{"formula": "GeSiSn", "sg": "C2/m", "case": "(100) surface, d_slab = 18.6 Å, hydrogen termination", "xc": "HSEsol", "EA [eV]": 3.88}
{"formula": "diamond cubic Si", "sg": "Fd-3m", "xc": "AM05", "bulk modulus [GPa]": 93, "experiment": "bulk modulus = 98.8 GPa (isothermal)"}
{"formula": "Cs2FI", "sg": "P4/mbm", "xc": "PBEsol", "calculated energy band gap [eV]": 3.16}
{"formula": "Al2Mg3O6", "sg": "R3m", "case": "Sb_Mg (site 2 of 3), sublattice concentration 1/12", "xc": "PBEsol", "substitution energy [eV]": 6.43}
{"formula": "AlIn2N3", "sg": "P3m1", "case": "C_N (site 1 of 6), sublattice concentration 1/18", "xc": "PBE", "net spin magnetic moment per cell [μ_B]": 0.996, "largest atomic spin magnetic moment [μ_B]": 0.223}
{"formula": "face-centered cubic Al", "case": "(110) surface, film 5.6 angstroms in thickness", "xc": "PET-MAD-S 1.6 (machine-learned potential)", "γ_surf [J m-2]": 1.02, "experiment": "Al (Fm-3m): mean surface energy = 1.08 J/m² (at the melting point)"}
{"formula": "O3SnZn", "sg": "C2/m", "xc": "PBE", "lattice parameter a [Å]": 11.42, "b-axis length [Å]": 3.250, "c-axis length [Å]": 8.436, "theoretical density [g/cm³]": 5.431, "average nearest-neighbour interatomic distance [Å]": 2.003, "∠(a, c) of the conventional cell [°]": 114.9}
{"formula": "MoN3W2", "sg": "Amm2", "xc": "r2SCAN", "lattice parameter a [Å]": 2.878, "b-axis length [Å]": 2.862, "c-axis length [Å]": 14.88}